First-principles data

crystal & symmetry & system & theory & remark & result \\
\hline
InZrSc2 & - & (100)-oriented film, film thickness ca. 13 Å, Miller indices {110} in the underlying tetragonal lattice, Li substitution at the outermost Sc positions & DFT (PBEsol) & - & avg. NN distance rNN 3.016 Å; thickness between the outermost atoms 11.30 Å; nearest-neighbour separation between a substitutional atom and the host film 3.045 Å \\
SnIn2Rh2 (10-10) & P-3m1, no. 164 & 7.7-Å-thick slab & DFT (r2SCAN) & - & avg. NN distance rNN 2.655 Å; film thickness (nucleus to nucleus) 6.394 Å; shortest interatomic distance 2.561 Å \\
ordered Hf0.5Ti0.5S0.5Se1.5 & Pm, no. 6 & free-standing 2D crystal, 1 ML & r²SCAN+D3(BJ) & - & avg. NN distance rNN 2.523 Å; thickness between the outermost atoms 3.159 Å; cell parameter a 3.629 Å; cell parameter along the b axis 6.273 Å \\
WMoSi2 & P4mm & (110) surface, 8.9 Å film & DFT (r2SCAN) & - & avg. NN distance rNN 2.553 Å; film thickness (nucleus to nucleus) 6.976 Å; shortest interatomic distance 2.503 Å \\
Cu3ScY2 (101) & P4/mmm, no. 123 & 12.7-Å-thick slab & DFT (r2SCAN) & - & avg. NN distance rNN 2.790 Å; film thickness (nucleus to nucleus) 11.64 Å; shortest interatomic distance 2.702 Å \\
AlCoRh2 & - & (11-20)-oriented film, thickness ~8 Å, Ni replacing the outermost Al atoms & DFT (PBEsol) & - & avg. NN distance rNN 2.405 Å; thickness between the outermost atoms 6.665 Å; nearest-neighbour separation between a substitutional atom and the host film 2.337 Å \\
InTa4 (100) & C2/m, no. 12 & 20.3-Å-thick slab & DFT (r2SCAN) & - & avg. NN distance rNN 2.814 Å; film thickness (nucleus to nucleus) 18.52 Å; shortest interatomic distance 2.726 Å \\
Rh6Mg5Te (010) & Cmmm, no. 65 & 19.7-Å-thick slab & DFT (r2SCAN) & - & avg. NN distance rNN 2.644 Å; film thickness (nucleus to nucleus) 18.09 Å; shortest interatomic distance 2.566 Å \\
Hf3SiN & - & (110) film, about 10 Å thick (on the ordered crystal's own axes), with Ti for the outermost Hf & DFT (PBEsol) & - & avg. NN distance rNN 2.218 Å; thickness between the outermost atoms 8.245 Å; nearest-neighbour separation between a substitutional atom and the host film 1.955 Å \\
La2NBi & - & (100)-oriented film, thickness ~7 Å, Y replacing the outermost La atoms & DFT (PBEsol) & - & avg. NN distance rNN 2.525 Å; thickness between the outermost atoms 4.685 Å; nearest-neighbour separation between a substitutional atom and the host film 2.299 Å \\
AuV4C2S (11-20) & P-6m2, no. 187 & 7.5-Å-thick slab & DFT (r2SCAN) & - & avg. NN distance rNN 2.104 Å; film thickness (nucleus to nucleus) 7.041 Å; shortest interatomic distance 1.891 Å \\
Bi2InSe4 & R-3m, no. 166 & free-standing 2D crystal, 1 ML & r²SCAN+D3(BJ) & - & avg. NN distance rNN 2.863 Å; thickness between the outermost atoms 10.33 Å; cell parameter a 4.138 Å \\
BiBa2 (100) & I4/mmm, no. 139 & 10.4-Å-thick slab & DFT (r2SCAN) & - & avg. NN distance rNN 3.558 Å; film thickness (nucleus to nucleus) 9.766 Å; shortest interatomic distance 3.418 Å \\
CuBaAs (110) & I4_1md, no. 109 & 7.8-Å-thick slab & hybrid DFT (HSE06) & - & avg. NN distance rNN 2.663 Å; film thickness (nucleus to nucleus) 6.370 Å; shortest interatomic distance 2.357 Å \\
CoRh2 (10-10) & P-3m1, no. 164 & 4.6-Å-thick slab & DFT (r2SCAN) & - & avg. NN distance rNN 2.487 Å; film thickness (nucleus to nucleus) 3.580 Å; shortest interatomic distance 2.353 Å \\
PbClI & P3m1, no. 156 & free-standing 2D crystal, 2 monolayers & r²SCAN+rVV10 & - & avg. NN distance rNN 3.025 Å; thickness between the outermost atoms 9.723 Å; average layer-to-layer distance 6.371 Å \\
PbYbLi (11-20) & P-6m2, no. 187 & 7.3-Å-thick slab & DFT (r2SCAN) & - & avg. NN distance rNN 2.919 Å; film thickness (nucleus to nucleus) 5.693 Å; shortest interatomic distance 2.716 Å \\
ZnAuMgBa (11-20) & R3m, no. 160 & 7.0-Å-thick slab & DFT (r2SCAN) & - & avg. NN distance rNN 2.835 Å; film thickness (nucleus to nucleus) 4.926 Å; shortest interatomic distance 2.590 Å \\
RaCd2P2 & P-3m1 & (11-20) surface, 8.8 Å film & hybrid DFT (HSE06) & - & avg. NN distance rNN 2.739 Å; film thickness (nucleus to nucleus) 6.845 Å; shortest interatomic distance 2.581 Å \\
Co3CsO6 (100) & C2/m, no. 12 & 9.4-Å-thick slab & DFT (r2SCAN) & - & avg. NN distance rNN 1.946 Å; film thickness (nucleus to nucleus) 9.013 Å; shortest interatomic distance 1.769 Å \\
CaHgSn & P63mc & (10-10) surface, 4.2 Å film & DFT (r2SCAN) & - & avg. NN distance rNN 2.897 Å; film thickness (nucleus to nucleus) 2.702 Å; shortest interatomic distance 2.727 Å \\
α-Fe2O3 (11-20) & - & 9.4-Å-thick slab & DFT (r2SCAN) & - & avg. NN distance rNN 1.884 Å; film thickness (nucleus to nucleus) 9.779 Å; shortest interatomic distance 1.788 Å \\
TaHf2Si2 & - & (100)-oriented film, thickness: approx. 14 Å, indexing: ordered cell, substitution: Ti for outermost Hf & DFT (PBEsol) & - & avg. NN distance rNN 2.546 Å; thickness between the outermost atoms 12.03 Å; nearest-neighbour separation between a substitutional atom and the host film 2.550 Å \\
ZnCN2 (11-20) & R-3m, no. 166 & 9.7-Å-thick slab & hybrid DFT (HSE06) & - & avg. NN distance rNN 1.438 Å; film thickness (nucleus to nucleus) 8.320 Å; shortest interatomic distance 1.220 Å \\
Ga2Co2Sr (100) & P4/nmm, no. 129 & 8.3-Å-thick slab & DFT (PBEsol) & - & avg. NN distance rNN 2.447 Å; film thickness (nucleus to nucleus) 7.374 Å; shortest interatomic distance 2.252 Å \\
FePt3Ni3 & R3m & (11-20) surface, 6.6 Å film & DFT (r2SCAN) & - & avg. NN distance rNN 2.452 Å; film thickness (nucleus to nucleus) 5.343 Å; shortest interatomic distance 2.336 Å \\
CuFeHf2 (110) & Fm-3m, no. 225 & 4.5-Å-thick slab & DFT (r2SCAN) & - & avg. NN distance rNN 2.544 Å; film thickness (nucleus to nucleus) 2.273 Å; shortest interatomic distance 2.511 Å \\
Ti3SiO (110) & Cmcm, no. 63 & 11.9-Å-thick slab & DFT (r2SCAN) & - & avg. NN distance rNN 2.154 Å; film thickness (nucleus to nucleus) 11.02 Å; shortest interatomic distance 1.995 Å \\
CoCr3 & - & (001)-oriented film, ~8 Å slab cut parallel to {110} of the cubic parent structure, with Ni occupying the outermost Co sites & DFT (PBEsol) & doubtful & avg. NN distance rNN 2.370 Å; thickness between the outermost atoms 6.012 Å; nearest-neighbour separation between a substitutional atom and the host film 2.384 Å \\
AlIn8 (100) & I4/mmm, no. 139 & 5.1-Å-thick slab & DFT (r2SCAN) & - & avg. NN distance rNN 3.191 Å; film thickness (nucleus to nucleus) 3.465 Å; shortest interatomic distance 3.093 Å \\
SnPd2Pt2 (110) & C2/m, no. 12 & 10.2-Å-thick slab & DFT (r2SCAN) & - & avg. NN distance rNN 2.720 Å; film thickness (nucleus to nucleus) 9.099 Å; shortest interatomic distance 2.677 Å \\
Si3C2Ge & Cm & (010) surface, 7.8 Å film & DFT (r2SCAN) & - & avg. NN distance rNN 1.772 Å; film thickness (nucleus to nucleus) 6.553 Å; shortest interatomic distance 1.397 Å \\